Calculated properties

When Cl2 S1 Zn1 in C2, no. 5 (gap: HSE06, wavelength: 589, thickness: 500) is calculated with r2SCAN with independent particles and HSE06's gap, at long wavelengths, the long-wavelength refractive index (IPA) is 1.73 and the Δn(ω→0) in the IPA is 0.118.
When K2 S11 in C2, no. 5 is calculated with r2SCAN+rVV10, the bulk modulus B0 is 14 GPa.
When the (10-10) surface of Tl2Si4O9 in P63/m is calculated with r2SCAN, the surface energy is 1.03 J/m^2.
When Al3 Be2 Cu5 Y2 in C2/m, no. 12 is calculated with HSEsol, the net spin moment is 0.00 μB per atom.